DFT results

Calculations on a neutral Cd vacancy (site 6 of 8) in Cd8SSe7 (P3m1) (48-atom cell, from the pure elements) with DFT-PBEsol yield an energy of formation of 3.35 eV.

Calculations on Lu4S5O3 (Cm) with hybrid DFT (HSE06) yield a conduction-band effective mass of 0.98 mₑ.